DFT results

r²SCAN run on copper titanium oxide Cu₆TiO₈ (I422, tetragonal), neutral O vacancy finished: total magnetic moment difference (cell with one vacancy minus perfect cell) = 0.00 μ_B
r²SCAN+rVV10 run on Ho2GaTe (Cmcm), neutral Ga vacancy (remark: 4f moments left out) finished: total magnetic moment difference (cell with one vacancy minus perfect cell) = 0.00 μ_B
r²SCAN+U run on Ca₂FeO₆Sb (P2₁/c, monoclinic), neutral O vacancy finished: total magnetic moment difference (cell with one vacancy minus perfect cell) = 0.00 μ_B
r²SCAN+rVV10 run on zinc-blende SeZn, neutral Se vacancy finished: total magnetic moment difference (cell with one vacancy minus perfect cell) = 0.00 μ_B
r²SCAN run on BiGe₃LiTe₅ (R3m, rhombohedral), neutral Te vacancy finished: total magnetic moment difference (cell with one vacancy minus perfect cell) = 0.00 μ_B
r²SCAN run on magnesium tin oxide MgSn₂O₅ (Cmcm, orthorhombic), neutral O vacancy finished: total magnetic moment difference (cell with one vacancy minus perfect cell) = 0.00 μ_B
r²SCAN run on wurtzite-derived Zn2SbN3 (Cmc21), neutral Zn vacancy finished: total magnetic moment difference (cell with one vacancy minus perfect cell) = 0.00 μ_B
r²SCAN run on NiO₆Sb₂ (P4₂/mnm, tetragonal), neutral O vacancy finished: total magnetic moment difference (cell with one vacancy minus perfect cell) = 0.00 μ_B
r²SCAN+rVV10 run on GeInS₃ (P-31m, trigonal), neutral In vacancy finished: total magnetic moment difference (cell with one vacancy minus perfect cell) = 0.89 μ_B
r²SCAN+D4 run on Ge₃Te₄ (R-3m, rhombohedral), neutral Te vacancy finished: total magnetic moment difference (cell with one vacancy minus perfect cell) = 0.00 μ_B
r²SCAN run on bismuth niobium oxide Bi₃NbO₇ (C222₁, orthorhombic), neutral O vacancy finished: total magnetic moment difference (cell with one vacancy minus perfect cell) = 0.00 μ_B
r²SCAN run on manganese scandium oxide MnSc₂O₄ (Imma, orthorhombic), neutral Sc vacancy finished: total magnetic moment difference (cell with one vacancy minus perfect cell) = 1 μ_B
GGA-PBEsol run on wurtzite AlN (P63mc), neutral N vacancy finished: total magnetic moment difference (cell with one vacancy minus perfect cell) = 1 μ_B
r²SCAN run on GaMg₂N₄P (Pmn2₁, orthorhombic), neutral N vacancy finished: total magnetic moment difference (cell with one vacancy minus perfect cell) = 1 μ_B
r²SCAN run on cubic Lu₂O₃, neutral O vacancy finished: total magnetic moment difference (cell with one vacancy minus perfect cell) = 0.00 μ_B
r²SCAN run on barium strontium zirconium oxide BaSr₃Zr₄O₁₂ (Pm, monoclinic), neutral O vacancy finished: total magnetic moment difference (cell with one vacancy minus perfect cell) = 0.00 μ_B